DFT results

The (010) surface plane of MgLa<sub>2</sub>Co<sub>2</sub> [No. 71] (8.6 Å thick) was studied in MACE-MPA-0 (machine-learned potential), where its specific surface energy equals 0.8 J/m^2.
Mo<sub>Al</sub> in CaTi2O4-type magnesium aluminate (1 out of 12) was studied in HSE, where its calculated widest DOS gap near the Fermi level E<sub>F</sub> equals 3.275 eV, its calculated gap between the highest occupied and lowest unoccupied levels equals 3.275 eV, its M<sub>tot</sub> per cell equals 3 Bohr magnetons and its largest local spin magnetic moment μ<sub>spin</sub> equals 1.850 Bohr magnetons.